DFT results

## Zn₄AsPN₆ in Cm, monoclinic, +2% biaxial strain in the (010) plane, other dimensions held
r2SCAN results
average distance from each atom to its closest neighbor: 1.813 Å
smallest first-neighbour distance of phosphorus: 1.631 Å
longest center-to-vertex distance in the P coordination polyhedron: 1.741 Å

## ZnSiN2 in R-3m, at 8 GPa
PBEsol results
mean atomic volume: 8 Å3/atom

## CoNiO₃ in R3̄, rhombohedral
LDA results
mean density of states in a window of roughly ±0.2 eV centred on EF: 0.582 states/eV per atom
degree of spin polarisation around EF: 40.05 %
maximum local spin moment: 0.663 μ_B

## Sr2PbO4-type Cd₂SnO₄, +2.4% biaxial strain in the (100) plane
GW (G₀W₀@r2SCAN) results
calculated Eg: 1.6 eV

## ordered Zn₀.₅Hg₀.₅S in Pmn2₁, orthorhombic, +1.5% biaxial strain in the (001) plane
Stillinger-Weber (force field) results
softest optical mode frequency at q = 0 (negative if unstable): 30.54 1/cm

## Pt₂CuAl₆ in P3̄m1, trigonal
HSE06 results
mean atomic volume: 17 Å3/atom

## W₅Ta₄ in C2/m, monoclinic
r2SCAN results
mean density of states in a window of roughly ±0.2 eV centred on EF: 0.574 states/eV per atom

## HgBe₃S₂Se₂ in Cmm2, orthorhombic
r2SCAN results
E_f: -0.8 eV atom⁻¹